Computed values

Compound; Space group; System; Theory; Remark; Result
a-HfO2 with an OH site density of 6.7 sites/nm²; -; "reaction [C5H9O2]* + HfCp(NMe2)3 → NMe2* + [C5H9O2]Hf(C5H5)(NMe2)2* (HfCp(NMe2)3 = (cyclopentadienyl)tris(dimethylamido)hafnium) at a full inhibitor layer of pivalic acid (bound by tBuCOOH + OH* → C5H9O2* + H2O; 3.3 per nm²), lateral cell area 1.19 nm², under 10 Pa of gas"; transition-state theory on ωB97M-V//r2SCAN+rVV10; "not checked against measurements; from a constrained structure, not a true saddle; one patch of a glass that a learned potential made; with estimated vibrations"; log10 k_fwd (k_fwd in s⁻¹, adsorbed reactant) at 250 °C -16.3
amorphous In-Ga-Zn-O (In:Ga:Zn = 2:1:1); -; Zn atom (bonded to 4 O at 1.91 to 2.13 Å), defect-free, melt-quenched sample 5; r²SCAN; "such values missed their lab check; a learned potential made the glass"; "⁶⁷Zn quadrupole coupling C_Q (eQV_zz/h) 28.1 MHz; EFG asymmetry parameter η 0.40"
amorphous InGaO_x (In/Ga = 1/1); -; Ga atom (bonded to 5 O at 1.85 to 2.14 Å), defect-free, melt-quenched sample 4; r2SCAN with semicore states; "such values missed their lab check; a learned potential made the glass"; ⁷¹Ga quadrupolar coupling constant C_Q -16.1 MHz
F_Mo defect 4.6 Å below the Mo(100) surface; -; F displaced from the lattice site after relaxation; rev-vdW-DF2; this method missed its lab check on pure metals; formation energy of substitutional F on the Mo site relative to HF(g) − 1/2 H2(g) and Mo(s) 4.02 eV
BPSG with an atomic ratio B:P:Si = 3:2:14 (modeled as Si28B6P4O75); -; one NH3 molecule, most stable location in one simulation box, center-to-nearest-atom distance in undisturbed glass: 2.17 Å, shortest contact: N···B 1.67 Å; PBE0-D3(BJ) on r2SCAN+rVV10 geometries; "not checked against measurements; the glass is a bond-switching model"; energy of solution from the gas phase (negative if energetically favourable) -1.07 eV
amorphous H12Si108 (a-Si:H, 10 at.% H); -; reaction Si-H + H2 → Si-H + H2 of one molecule with one Si-H bond, at one 1.5 Å bond picked for a low transition state, with the attacked Si bonded to 1 H and 3 Si, and the leaving H to 1 Si; transition-state theory on r2SCAN+rVV10; "not checked against measurements; a learned potential made the glass; other bonds change too; the highest of 2 saddles; a higher saddle may lie on the way; no tunnelling or back reaction"; "log10 prefactor (s⁻¹, incl. ZPE term, 25 °C) 13.8; log10 of the rate constant in s⁻¹ from the pre-reaction complex at 400 °C 7.9; log10 prefactor (s⁻¹, incl. ZPE term, 400 °C) 13.2; log10 of the rate constant in s⁻¹ from the pre-reaction complex at 900 °C 10.0; log10 prefactor (s⁻¹, incl. ZPE term, 900 °C) 13.0"
Cu; Fm-3m; Cl-F pair (Cl on Cu's site and F on Cu's site), 108-site supercell, 2.83 Å apart, on lattice sites 3.57 Å apart, sharing 4 host neighbours; PBEsol on rescaled r2SCAN geometries; the same calculation in r2SCAN missed its lab check on indium's pairs in Cu and Ag; binding energy of the complex (positive if association is favoured) 0.336 eV
O–P bond scission of PO* to O* + P* over Ru(0001); -; -; RPBE//rev-vdW-DF2; not checked against measurements; reaction energy E_rxn, non-interacting separate adsorbates -0.45 eV
the gas-phase dissociative ionization e⁻ + CrO2(OH) → CrO2 + OH⁺ + 2 e⁻; -; -; CCSD(T)//ωB97X-D3(BJ); "not checked against measurements; some of this molecule's thresholds have a large triples correction; spin-contaminated"; 0 K thermochemical threshold energy 17.15 eV
regular C-C bond with added H near the interface of SiO2 on the polar faces of 4H-SiC (model 4); -; distance from interface 1 1.1 Å, within 4H-SiC, (0001) Si-face in contact with SiO2; r²SCAN; "one site in one model; shallow levels aren't counted; the passivant doesn't stay bonded at the defect; the defect moves or rebonds away from this site"; "equilibrium defect charge at EF − EV = 0, referenced to the 4H-SiC valence band 1 e; stable defect charge in the n-type limit (EF = E_CBM) of 4H-SiC -1 e"
pseudomorphic zinc on TiN(111) with a complete oxygen monolayer in the next nitrogen sites; -; 2 ML film; r2SCAN+rVV10; an idealized termination; "Φ 4.58 eV; shortest interfacial bond length to substrate O 2.03 Å; mean Bader charge per first-layer atom 0.26 e; abs(ms) per atom in the topmost layer, Hirshfeld partitioning 0.00 Bohr magnetons"
non-crystalline InGaZnO4; -; "O atom (bonded to 2 In and 1 Ga; 3.90 Å from the defect) at interstitial H (charge -1; as a hydroxyl; nearest metals Zn at 2.4 Å, Ga at 2.4 Å, Zn at 2.5 Å, In at 2.7 Å and In at 2.8 Å)"; r²SCAN; "such values missed their lab check; a learned potential made the glass; metals trap two of the electrons, and in HSE06 such forms are almost never as stable as charge +1"; "NQCC C_Q for ¹⁷O 3.90 MHz; EFG asymmetry parameter η 0.79"
Gd,Ga-codoped t-ZrO2 (P42/nmc) with 3.12% Gd and 3.12% Ga on the cation sublattice and 1.56% of O sites vacant for charge compensation; -; relaxed lattice parameters and positions (zero stress), one Zr30GdGaO63 SQS, no configurational averaging; HSE; not checked against measurements; mean electronic dielectric constant 4.67
uncovered (111) face of iridium; -; Cl atom (bonded to 3 Ir of the surface) of reacted WCl6 (split into Cl5W (on Ir) and Cl (on Ir)), areal coverage of 0.98 per square nanometer; RPBE ΔSCF on r2SCAN+rVV10 geometries; "not checked against measurements; other products may be lower"; chemical shift of the chlorine 2p3/2 binding energy relative to chlorine bonded to tungsten in WCl6 vapour, corrected by adding the work function of the adsorbate-free surface -1.50 eV
one Au atom on free-standing monolayer h-BN with a single B vacancy; -; -; rev-vdW-DF2 on r2SCAN+rVV10 geometries; "not checked against measurements; assumes that the spin changes freely; leaving the opening costs more"; ΔE‡ for passage through the sheet, relative to the landing site 0.75 eV
SiC (silicon carbide); F-43m; coherent (111) twin boundary, rotation-type twin, biaxially compressed by 2% in the fault plane, boundary-to-boundary separation 36 Å; TASK on r2SCAN geometries; "not checked against measurements; a shift away from the gap comes only from the repetition; not converged with the faults' spacing"; "computed decrease in band gap -0.058 eV; VBM shift relative to the perfect crystal 0.017 eV; conduction band minimum relative to that of the pristine bulk 0.076 eV"
β-Si3N4; P63/m; Pt on Si's site, net spin 0 μB at charge -2 and 1 μB at charge -3; HISS; "the spin is unsure; such values missed their lab check"; "Franck–Condon relaxation energy in charge state -2 after a vertical transition from charge state -3 1.32 eV; Huang–Rhys factor S for relaxation in charge state -2 from the geometry of charge state -3 40; effective phonon energy at charge -2, -2/-3 configuration coordinate 29 meV; Franck–Condon relaxation energy in charge state -3 after a vertical transition from charge state -2 1.12 eV; Huang–Rhys factor S for relaxation in charge state -3 from the geometry of charge state -2 26; effective phonon energy at charge -3, -2/-3 configuration coordinate 38 meV"
gaseous WCl4(NH2)2; -; -; PBE0-D3(BJ); -; "interatomic distance between the central tungsten atom and the chlorine atom of the ligand 2.307 Å; interatomic distance between the central tungsten atom and the nitrogen atom of the ligand 1.957 Å; q(W) of the central atom, IAO 1.48 e; q_Bader(W), central atom 2.68 e"
clean (0001) facet of Co; -; "reaction Ru(EtCp)2 → C14H17Ru* + H* (by C-H scission; Ru(EtCp)2 = bis(ethylcyclopentadienyl)ruthenium) at a full inhibitor layer of 3-hexyne (bound by hexyne → C6H9* + ½ H2; 3.4 per nm²), less one molecule per cell,, 1.47 nm² supercell"; r2SCAN+rVV10; -; "Bader atomic charge of the Co atom taking part in the reaction, at the transition state 0.10 e; Bader atomic charge of the C atom taking part in the reaction, at the transition state -0.28 e; Bader atomic charge of the H atom taking part in the reaction, at the transition state -0.08 e"
SiO2/Si(110); -; "Si atom (bonded to 3 O at 1.60 to 1.64 Å and 1 Si at 2.42 Å; 1.2 Å from the defect's centre; 1.8 Å into the amorphous SiO2 from the interface) at an O vacancy (charge 0; 0.6 Å into the amorphous SiO2 from the interface) in a stack"; HSE06 ΔSCF; "atoms' shifts narrowly missed their lab check; one small model of the interface; the frozen core made Si's shifts 12% too large in test molecules"; XPS binding-energy shift of Si 2p from the same atom's defect-free value -0.71 eV
the aqueous cleavage of the Si-N bond of Si(OSiH3)(NH2)2-NHSiH3 (a cluster model of silicon oxynitride) by F⁻; -; 3 further explicit waters, etchant at 1 mol/L, associative path; ωB97M-V/C-PCM//B3LYP-D4; "this method missed its lab check; the change with temperature is unreliable; ωB97M-V's Si-N barriers are far below those from measured etch rates"; log10 of the per-bond transition state theory rate in s⁻¹ at 80 °C in 1 M etchant -0.5
hydroxylated α-cristobalite SiO2(101) (single silanols, 4.9 OH/nm²); -; intact adsorbed NbCl5, areal coverage of 0.61 per square nanometer; r2SCAN on r2SCAN+rVV10 geometries; -; change in vacuum level on adsorption (after minus before) 0.16 eV
zinc-blende Ge0.5Si0.5; -; Se_{Ge} center; G0W0 from r2SCAN + r2SCAN relaxation energies; "not converged with the cell's size; not checked against measurements"; "E(2+/+) - E_VBM 0.46 eV; E(+/0) - E_VBM 0.90 eV"
HfO2/SiO2 gate stack on Si(001); -; "Si atom (bonded to 1 O at 1.64 Å and 3 Si at 2.38 to 2.47 Å; 1.3 Å from the defect's centre; 0.2 Å into the Si from the Si/SiO2 interface at the channel's lower face) at an O vacancy (charge 0; 0.9 Å into the amorphous SiO2 from the Si/SiO2 interface at the channel's lower face) in a stack"; HSE; one small model of the interface; IAO partial charge on Si in the ground state 0.48 e
solid Sc(C7H9O2)3 (C7H9O2 has SMILES CC(=O)C1=C([O-])CCC1); -; molecular crystal, SG P21/c, 4 f.u./primitive cell, hypothetical packing modeled on the Al analog; rev-vdW-DF2; -; "ρ_calc 1.414 g/cm^3; lattice parameter along the unique axis 15.624 Å"
gas-phase reaction Pt(PMe3)2 → Pt(PMe3) + PMe3; -; -; a collision-limit estimate on r2SCAN-D4//PBE0-D3(BJ); not checked against measurements; "log10 of the upper limit to the high-pressure-limit rate constant (s⁻¹) at 200 °C -5.8; log10 of the upper limit to the high-pressure-limit rate constant (s⁻¹) at 300 °C -1.5; log10 of the upper limit to the high-pressure-limit rate constant (s⁻¹) at 400 °C 1.5"
Al7BN8; Cm; Ru_{B} center, atomically ordered alloy; HSE; -; "Ru–N nearest-neighbour bond length for charge +2 1.86 Å; Δr(Ru) from the lattice site, q = +2 0.23 Å; Ru–N nearest-neighbour bond length for charge +1 1.94 Å; Δr(Ru) from the lattice site, q = +1 0.27 Å; Ru–N nearest-neighbour bond length for charge 0 2.03 Å; Δr(Ru) from the lattice site, q = 0 0.33 Å"
aluminum with 3 N(CH3)2 ligands on the Al/Rh-terminated RhAl(110) surface; -; -; optB88-vdW//rev-vdW-DF2; the same calculation in rev-vdW-DF2 missed its lab check on binding energies; "free energy of adsorption with harmonic vibrational contributions at 200 °C and 10 Pa -1.37 eV; free energy of adsorption with harmonic vibrational contributions at 300 °C and 10 Pa -1.06 eV; free energy of adsorption with harmonic vibrational contributions at 400 °C and 10 Pa -0.76 eV"
amorphous In-Ga-Zn-O (In:Ga:Zn = 3:1:1); -; O atom (bonded to 2 In and 1 Ga at 1.78 to 2.12 Å), defect-free, melt-quenched sample 4; r2SCAN with semicore states; "such values missed their lab check; a learned potential made the glass"; NQCC C_Q for ¹⁷O 5.41 MHz
otherwise clean Si(001)-2×1; -; "reaction SbH* → Sb* + H* (decomposition of an adsorbed fragment; the group's H moves to a surface Si atom that is two bonds from its site) bridging the two atoms of one dimer (Si and Si), 2.36 nm² cell"; RPBE//r2SCAN+rVV10; r2SCAN+rVV10 missed its lab check on barriers; "barrier height 0.37 eV; Ea,rev 0.77 eV"
single Mo atom adsorbed on W(110) precovered with a (2×1) half monolayer of O in threefold hollows; -; -; r2SCAN+rVV10; -; "minimum adatom–O distance at the TS of the lowest-barrier hop 2.05 Å; perpendicular height at the transition state for the most favourable hop, referenced to the clean surface's highest atom 0.85 Å; Bader charge at the transition state of the lowest-barrier hop 0.75 e; absolute Hirshfeld spin moment of the adatom at the saddle point of the easiest hop 1.75 Bohr magnetons"
F adsorbed on clean Al(111), coverage 1.2 nm⁻²; -; reaction HF(g) → F(surface) + 1/2 H2(g), 0.83 nm² surface cell; RPBE//r2SCAN+rVV10; r2SCAN+rVV10 missed its lab check; mean energy change of the reaction on going from zero to this coverage -1.14 eV